DFT results

Task: estimate the r2SCAN+rVV10 result for a Ta atom (bonded to 5 O, and to O of the surface) of intact adsorbed Ta(OEt)5 on (0001)-oriented α-Al2O3 with its surface hydroxylated to 15.3 bridging OH per nm² (θ = 0.73 nm⁻²).
Answer: shortest bond length Ta-O 1.91 Å, longest bond length Ta-O 1.99 Å, bond length Ta-O (to the surface) 2.18 Å and height above the adsorbate-free surface's top heavy atom 2.5 Å

Task: estimate the r2SCAN+rVV10 result for a surface Ta atom (bonded to 5 O, and to Cl of the adsorbate; 1.9 Å below the adsorbate-free surface's top heavy atom) beside reacted HCl (split into Cl (on Ta) and H (on O)) on amorphous Ta2O5 with 4.7 OH groups/nm² (θ = 0.79 nm⁻²) (remark: one small patch, and a learned potential made the glass; the surface is metastable, as it has a lower form; other products may be lower).
Answer: shortest bond length Ta-O 1.90 Å, longest bond length Ta-O 2.09 Å and bond length Ta-Cl (to the adsorbate) 2.52 Å